Computed values

(001) orthorhombic Rb2PdN2O4Cl2 surface (space group Cmce, #64), 11.6 Å thick film / r2SCAN / conduction band minimum below the vacuum level 4.05 eV
(101) tetragonal CoAg2Cu2 surface (space group I4/mmm, #139), 8.1 Å thick film / PBEsol+DMFT / highest long-lived on-site d-electron moment in the paramagnetic (PM) phase 1.702 Bohr magnetons / largest instantaneous d-shell magnetic moment 1.873 Bohr magnetons
SmRu2Ge2 (space group I4/mmm) / HSE06 / net magnetization 1.05 μB/atom
trigonal HfTiSnS6 (space group P3m1, #156) / r²SCAN+D3(BJ) / computed largest eigenvalue gap in the neighborhood of the Fermi level 0.705 eV / computed electronic gap between occupied and empty levels 0.705 eV
(100) tetragonal Cu8P surface (space group I4/mmm, #139), 7.6 Å thick film / r²SCAN+D3(BJ) / electron work function 4.41 eV
NaLa2TaO6 (space group R3), neutral La vacancy (site 1 of 2), 30-atom cell / r2SCAN (remark: doubtful: the cell, or its vacuum, may be too small for this result) / average outward movement of the atoms coordinating the defect site 0.222 Å / maximum host-atom displacement 0.399 Å
WC-type ruthenium monoboride, N substituting for B, doped with 5.56% nitrogen / WC / DOS within ~0.4 eV of EF 0.317 states/eV per atom
trigonal Si3C (space group P-3m1, #164) / PBEsol / DOS within ~0.4 eV of EF 0.224 states/eV per atom
(101) monoclinic Ba5Mg4In4 surface (space group C2/m, #12), 9.4 Å thick film / r2SCAN (remark: doubtful: the cells may differ in a second way, such as a distortion that only some of them made, so their differences needn't come from the stated change) / DOS within ~0.2 eV of EF 0.593 states/eV per atom
triclinic In2SiS2Se (space group P-1, #2), 2D sheet, layer count 1 / LDA / conduction band minimum below the vacuum level 3.11 eV
BaCoSi2, (100) film, about 10 Å thick (on the ordered crystal's own axes), with La for the outermost Ba / AM05 / DOS within ~0.2 eV of EF 0.825 states/eV per atom
hexagonal YCuSi (space group P-6m2, #187), neutral antisite Cu on the Y sublattice, calculated in a cell of 36 atoms / vdW-DF-cx / DOS within ~0.4 eV of EF 0.587 states/eV per atom
tetragonal ordered CdSe0.5Te0.5 (space group P4/nmm, #129), Ga substituting for Cd (next to 1 Se and 5 Te), doped with 25% gallium / HSE06 / DOS within ~0.4 eV of EF 0.106 states/eV per atom
hexagonal Sr3NBi (space group P63/mmc, #194), O substituting for N, 1 in every 6 substituted / r2SCAN / cell length a 7.335 Å / lattice parameter c 6.377 Å / average distance from the impurity site to the 6 nearest atoms 2.559 Å / change in cell volume per atom 0.173 %
(110) tetragonal Cr3Pd2 surface (space group I4/mmm, #139), 5.9 Å thick film / MACE-MPA-0 (machine-learned potential) / surface formation energy 1.53 J m-2
tetragonal SiS2 (space group I-42d), Fe substituting for Si, 1 in 8 / PBEsol / total magnetization of the cell 4 Bohr magnetons / maximum atom-resolved spin moment 2.751 Bohr magnetons
delafossite cuprous aluminate (space group R-3m, #166), Ni substituting for Al, 1 in every 7 substituted / r2SCAN / total magnetization of the cell 1 Bohr magnetons / maximum atom-resolved spin moment 1.488 Bohr magnetons
rhombohedral Zr6NO (space group R32, #155), S substituting for O, 1 in every 4 substituted / r²SCAN+D3(BJ)-ATM (remark: doubtful: a label or description may not fit the structure that was computed) / energy of substitution 2.63 eV
Ra2AuO3, (001)-oriented film, around 13 Å in thickness, indices relative to the ordered structure's axes, outermost Ra exchanged for Ba / HSE06 / electron work function 1.62 eV
rhombohedral ordered Hf0.5Ti0.5C (space group R3m, #160), Mn substituting for Ti (site 1 of 4), doped with 8.33% manganese / r²SCAN+rVV10 / DOS within ~0.4 eV of EF 0.141 states/eV per atom / spin polarisation in the vicinity of the Fermi level 3.15 % / total magnetization of the cell 2.791 Bohr magnetons / maximum atom-resolved spin moment 2.763 Bohr magnetons
tetragonal Pt2Pd9Cu (space group P4/mmm, #123), Cd substituting for Pd (site 4 of 4), doped with 11.1% cadmium / LDA / DOS within ~0.4 eV of EF 1.280 states/eV per atom
Ba2Pt5Ga4 (space group Fmmm), neutral Pt vacancy (site 2 of 3), 33-atom cell / r2SCAN / maximum host-atom displacement 0.106 Å
(100) tetragonal Mn2Ga3 surface (space group P4/m, #83), 9.0 Å thick film / PBEsol / electron work function 4.44 eV
PtBi2 (space group Pnnm), (001) surface, 10.4 Å film / PBEsol / surface formation energy 0.90 J m-2